crystal, case, functional, Bader charge of the reacting Sb atom at the transition state [e], Bader charge of the reacting In atom at the transition state [e], Bader charge of the reacting Zn atom at the transition state [e], Bader charge of the reacting C atom at the transition state [e]
clean (110)-oriented InSb surface, "reaction Zn(C2H5)2(g) → ZnC2H5* + C2H5* (dissociative adsorption; ZnC2H5 goes to the Sb atom and C2H5 to the In atom) at two bonded surface atoms (bare In and bare Sb), 1.80 nm² simulation cell", r2SCAN+rVV10, -0.62, 0.60, 0.69, -0.37